At the r²SCAN level, Li2IrCu (P-6m2) shows a formation energy per atom of -0.11 eV per atom.
At the r²SCAN level, Na7HgCd (F222) shows a solar absorptance of a flat surface of 15 %, a negative of the ratio of the real to the imaginary part of the permittivity at 555 nm of 4.40, a spectral reflectance at 555 nm of 85 %, a daylight transmittance at a film thickness of 10 nm of 68 %, a polarization contrast in reflectance at 555 nm of 15 points and an intermediate principal plasma energy normalized to the largest of 0.61.
According to r²SCAN, PrTiO2N (No. 19) has an ion-clamped dielectric constant of 7.27.
According to r²SCAN+rVV10, K2MgF4 (No. 139) has a magnetization M of 0.00 μB per atom.